Calculated properties

FeIr2Ta in #119; hybrid DFT (HSE06) (remark: not the ground state); net moment: 0.87 μB per atom